LiHg2AlSe4 (I-4); HSE12+SOC; cell volume per atom: 25.7 Å³ per atom
Hf₂ZrVN₄ (Pmmm), pressurized to 3 GPa; MACE-MPA-0 (machine-learned potential); cell volume per atom: 11.1 Å³ per atom
MnFe₂Ge₃ (Cmmm); hybrid DFT (HSE06) (remark: doubtful); ΔE_f: 0.02 eV/atom
IrAlF₆ (R-3); RPA@r2SCAN; ΔE_f: -2.55 eV/atom
Pb₂HgZn₂Te₅ (R3m), same cell size and shape as Cd₂HgZn₂Te₅; hybrid DFT (HSE06); calculated E_g (direct): 1.229 eV
HfMo₃V₂N₆ (P3m1); DFT-PBEsol; cell volume per atom: 9.6 Å³ per atom
Ca₂Mg₂SiGe (Pmc2₁); hybrid DFT (HSE06); calculated bandgap: 0.26 eV
Ag2Cu2O3 (I41/amd), at 3 GPa; DFT (r2SCAN) (remark: doubtful); near-Fermi-level density of states (DOS, window half-width ≈ 0.4 eV): 0.135 states/eV per atom; maximum local spin moment: 0.607 μB
Ta2V4FeIr (Pm); DFT (LDA); near-Fermi-level density of states (DOS, window half-width ≈ 0.2 eV): 0.717 states/eV per atom
TiIrGe (P-6m2); PBEsol+DMFT; highest long-lived on-site d-electron moment in the paramagnetic (PM) phase: 0.200 μB; largest instantaneous d-electron local moment: 1.615 μB; m*/m_band: 1.167
CaHF (P4/nmm); hybrid DFT (HSE06); calculated bandgap: 3.83 eV
TiRe3S4Se4 (P3m1); PBEsol+DMFT; highest long-lived on-site d-electron moment in the paramagnetic (PM) phase: 0.122 μB; largest instantaneous d-electron local moment: 1.486 μB; m*/m_band: 1.018
BaAu₂Pb₂ (P2₁/m); DFT (r2SCAN); ΔE_f: -0.55 eV/atom
ZnIn₂GeO₆ (R3), uniaxially strained by -0.8% along [0001]; MACE-MPA-0+D3(BJ) (machine-learned potential); E_strain: 0.381 meV atom⁻¹; uniaxial stress σ (positive in tension): -1.338 GPa
CTe2 (P42/mnm); DFT (LDA); calculated bandgap: 0.18 eV
MnAu₂Al (Pmmm), same cell size and shape as MnAu₂Ga; HISS; calculated bandgap: 0.00 eV